Calculated properties

| formula | space group | case | functional | lattice constant a [Å] | lattice constant c [Å] | density [g/cm³] | mean distance to the nearest neighbour [Å] | shortest distance from N to its first shell of neighbours [Å] | longest distance from N to its first shell of neighbours [Å] |
|---|---|---|---|---|---|---|---|---|---|
| In2NAs | R3m | -1% biaxial strain in the (0001) plane | PBE | 3.886 | 20.14 | 6.024 | 2.314 | 2.184 | 2.318 |